r2SCAN with HSE06 band edges gives iodine incorporated on the arsenic sublattice (I_As) in Al8SbAs7 in F-43m (ordered-alloy cell, site 4b, Al coordination number 4, mean interatomic distance to these Al atoms 2.48 Å) (remark: a charge may not be stable) a transition level above valence band (+2/+1) of 1.38 eV, a transition level below conduction band (+2/+1) of 0.28 eV, a transition level above valence band (+1/0) of 1.41 eV and a transition level below conduction band (+1/0) of 0.24 eV.
r2SCAN+rVV10 predicts that a surface O atom (bonded to 2 Ga, and to Ta of the adsorbate; 1.5 Å below the adsorbate-free surface's top heavy atom) beside the adsorbed product of the step O-Ta(NtBu)(NEt2)2* + H2O → O-Ta(NtBu)(NEt2)(OH)* + HNEt2 (earlier: Ta(NtBu)(NEt2)3 binds at O-H and loses NEt2 as HNEt2) on am-InGaZnO4 with a surface OH concentration of 6.9 per nm² (adsorbed at a surface density of 0.86 × 10¹⁴ per cm²) (remark: one small patch, and a learned potential made the glass; the surface is metastable, as it has a lower form; the product may have lower forms) has a shortest bond length O-Ga of 1.80 Å, a longest bond length O-Ga of 1.83 Å and a bond length O-Ta (to the adsorbate) of 2.26 Å.
r2SCAN ΔSCF on r2SCAN+rVV10 geometries predicts that a surface Ti atom (bonded to 5 O, and to Cl of the adsorbate; 1.3 Å below the adsorbate-free surface's top heavy atom; one of 2 alike) beside the adsorbed product of the step Si2Cl6 → SiCl3* + SiCl3* (SiCl3 = trichlorosilyl) on bare TiO2 rutile (110) surface (adsorbed at a surface density of 0.87 × 10¹⁴ per cm²) (remark: its lab check passed, but had no case like this; its calibration, in a metal, may not carry over; the product may have lower forms; less sure, as electrons probably drifted into a level that the hole pulls down; less sure for a transition metal in a compound) has a core-level Ti 2p3/2 binding energy (from the vacuum level of the adsorbate-free surface, calibrated to one measured line) of 463.60 eV.
TASK gives an O vacancy decorated with 2 H atoms in the interfacial region of Si4O5N2 on Si(001) (a-Si4O5N2 side of interface 1, d = 4.7 Å) (remark: one site in one model; shallow levels aren't counted; its depth differs with its charge) a stable charge across the gap of Si of 0.00 e.
r2SCAN ΔSCF predicts that Sr on Hf's site next to interstitial Cu in monoclinic HfO2 in P21/c (charge -1, atom: Sr with 7 O at 2.27 to 2.47 Å, part of the defect) (remark: such values missed their lab check, which had only other elements) has a core-level Sr 3d binding-energy shift (relative to Sr on Hf's site at charge -2) of 0.37 eV, an initial-state part of the Sr 3d shift (relative to Sr on Hf's site at charge -2) of 0.39 eV and a final-state (screening) part of the Sr 3d shift (relative to Sr on Hf's site at charge -2) of -0.02 eV.
DD-RSH-CAM predicts that Ag on Al's site in GaAlSb2 in P-4m2 (an ordered alloy) has a distance from the Ag atom to its nearest neighbour, Sb (charge -1) of 2.68 Å, a displacement of the Ag atom from the lattice site (charge -1) of 0.01 Å, a distance from the Ag atom to its nearest neighbour, Sb (charge -2) of 2.68 Å and a displacement of the Ag atom from the lattice site (charge -2) of 0.01 Å.
harmonic transition-state theory on optB88-vdW//rev-vdW-DF2 gives the reaction cyclo[C(O)CH2CH2CHCHCH2CH2CH]* → cyclo[C(O)CH2CH2CCHCH2CH2CH]* + H* on Pt(111) (remark: the same calculation in rev-vdW-DF2 missed its lab check on barriers) a log10 of the forward rate constant in s⁻¹ (200 °C) of 6.1, a log10 of the forward rate constant in s⁻¹ (300 °C) of 7.4, a log10 of the forward rate constant in s⁻¹ (400 °C) of 8.3 and a log10 of the backward rate constant in s⁻¹ (300 °C, per site at unit coverages) of 6.7.
r²SCAN gives O vacancy near the amorphous Y2O3/amorphous SiO2 interface (0.7 Å deep in the a-Y2O3 layer measured from interface 1, bonded to 1 Si and 3 Y) (remark: one site in one model; a nearby site is lower; a lower state of another sort isn't counted; the same calculation in HSE06 missed its lab check) a transition level above valence band of amorphous Y2O3 (+1/0) of 1.75 eV.